Q: What does rev-vdW-DF2 give for Re-for-W substitution in a suspended 2H Janus WSSe monolayer?
A: The q at EF = E_VBM + Eg/2 is 1 e.

Q: What does RPBE//rev-vdW-DF2 give for the reaction Ni(iPr-amd)2(g) + 4 SiH3Cl(g) → NiSi2(s) + 2 CH3CH(CH3)NCCH2(g) + 2 SiCl2(g) + 2 CH3CN(g) + C2H2(g) + 10 H2(g) (iPr-amd: N,N'-diisopropylacetamidinate) (remark: this method missed its lab check, putting depositions too far uphill)?
A: The electronic energy of reaction is 8.14 eV, the Gibbs free energy of reaction at 200 °C and 1 bar partial pressure of each gas is -1.55 eV, the Gibbs free energy of reaction at 300 °C and 1 bar partial pressure of each gas is -3.24 eV and the Gibbs free energy of reaction at 400 °C and 1 bar partial pressure of each gas is -4.94 eV.

Q: What does LAK on r2SCAN geometries give for an O atom (bonded to 3 In and 1 Zn; 3.13 Å from the defect) at an O vacancy (charge 0; the missing O was bonded to 2 In and 1 Ga; nearest metals Ga at 1.1 Å, In at 2.0 Å, In at 3.0 Å, Zn at 3.2 Å and In at 3.6 Å) in amorphous InGaZnO4 quenched at 270 K/ps (remark: such values missed their lab check; a learned potential made the glass; includes a lasting rearrangement of the glass)?
A: The NQCC C_Q for ¹⁷O is -2.66 MHz.

Q: What does DFT (PBEsol) give for gadolinium-doped Hf0.5Zr0.5O2 in the polar Pca2_1 phase, Gd on 6.25% of cation sites with compensating V_O on 1.56% of O sites ((111) film with εxx = εyy = -2% in the film plane, one Hf15Zr15Gd2O63 SQS supercell, all polar units switched together via the tetragonal phase) (remark: the same calculation in r2SCAN+rVV10 missed its lab check; real films switch at far lower fields)?
A: The forward-switching intrinsic Ec, from the steepest gradient of the energy–polarization path is 8.3 MV/cm and the intrinsic coercive field from the maximum slope of the switching path, backward is 6.5 MV/cm.

Q: What does PBEsol (partly with r2SCAN force constants) + T-matrix give for interstitial W in 4H-SiC (P63mc) (4H polytype, neutral) (remark: not checked against measurements; from a small supercell, whose images affect the defect strongly; the force constants are rough)?
A: The resonant frequency of phonon–defect scattering is 4.1 THz.

Q: What does B3LYP-D4/C-PCM give for the second transition state for Si–O bond cleavage by aqueous F⁻ in the SiO2 cluster model Si(OH)3-OSi(OH)3 (6 further explicit waters, etchant at 1 mol/L, associative path; at this point: Si-O breaks)?
A: The silicon–oxygen separation along the bond to the leaving group is 2.361 Å and the absolute value of the imaginary frequency is 88 cm⁻¹.

Task: estimate the transition-state theory on rev-vdW-DF2//r2SCAN+rVV10 result for Mo(CO)6 adsorbed on a full inhibitor layer of butanal (bound by butanal → C4H7O* + ½ H2; 4.0 per nm²), less one molecule per cell, on clean tungsten (110) surface (1.48 nm² surface unit cell) (remark: not checked against measurements; with estimated vibrations).
Answer: log10 k_des (k_des in s⁻¹) for desorption of the intact molecule at 150 °C 12.5

Q: What does scalar-relativistic CCSD(T) give for an isolated pair of neutral Sb and Cs atoms (lowest electronic state found, relative to the separate atoms) (remark: not checked against measurements)?
A: The interaction energy at a separation of 0.45 Å is 5061.9 eV, the interaction energy at a separation of 0.5 Å is 3739.0 eV, the interaction energy at a separation of 0.6 Å is 2090.8 eV, the interaction energy at a separation of 0.7 Å is 1252.1 eV, the interaction energy at a separation of 0.8 Å is 801.1 eV and the interaction energy at a separation of 0.9 Å is 514.1 eV.

Task: estimate the RPBE//r2SCAN+rVV10 result for the etch step (*N)2SiF2 + HF(g) + NH3(g) → (*N)SiF3 + *NH + NH3(g) (HF breaking the Si-N back bond, with NH3 as the proton's relay; once the site has reacted with 1 HF) on a-Si3N4 slab carrying 4.3 F and 4.3 NH per nm² of surface (at the Si atom initially bonded to two F (1.58, 1.58 Å) and two N (1.72, 1.74 Å), 1.72 Å bond cleaved, 1.16 nm² surface cell) (remark: not checked against measurements; a lower adsorbed state, with the proton already passed, may exist; one patch of a glass that a learned potential made; one site of one small amorphous model; the surface is metastable, as it has a lower form).
Answer: total binding energy of the two coadsorbed reactants relative to the free molecules and surface (negative if bound) -0.56 eV

Q: What does DFT (PBEsol) give for perovskite-structured NaTaO3 (coherent (001) layer, biaxial misfit strain um = -1%, Pnma phase) (remark: not checked against measurements)?
A: The deformation energy vs. the unstressed lattice is 11.5 meV per formula unit and the average in-plane stress σ_avg (> 0 for tension) is -2.8 GPa.

Task: estimate the transition-state theory on HSE06-D3(BJ)//r2SCAN+rVV10 result for the reaction O-[C8H11O2Si]* + MoO2Cl2 → O-MoOCl2(O[C8H11O2Si])* at a full inhibitor layer of trimethoxy(phenyl)silane (bound by SiPh(OMe)3 + H* → SiC8H11O2* + CH4O; 2.1 per nm²) on amorphous SiO2 with 4.1×10¹⁴ OH/cm² (at a gas pressure of 10 Pa, in a 1.45 nm² simulation cell) (remark: not checked against measurements; one patch of a glass that a learned potential made; the product can fall back, so it assumes a further step that takes 1 s; the slab has a lower form; with estimated vibrations).
Answer: log10 of net reaction events per site per second at 250 °C, disregarding competing reactions -8.2, log10 of net reaction events per site per second at 400 °C, disregarding competing reactions -8.6 and log10 of net reaction events per site per second at 550 °C, disregarding competing reactions -9.5

Q: What does a mean-field microkinetic model on r2SCAN+rVV10//rev-vdW-DF2 (worse than guessing on published processes) give for thermal ALD of Mo on Mo(110) using CpMo(CO)3H followed by CH3OH (doses: 10 Pa for 2 s then 100 Pa for 10 s, with 5 s purges) (remark: this model missed its lab check; the model has no sink for the precursor's carbon, so any that stays limits growth; no growth of Mo, with solid C favoured; that may be false, as this functional puts deposition too far uphill)?
A: The net growth per cycle (GPC) of Mo at 100 °C is 0.00 atoms/nm², the net growth per cycle (GPC) of Mo at 300 °C is 0.00 atoms/nm² and the net growth per cycle (GPC) of Mo at 400 °C is 0.00 atoms/nm².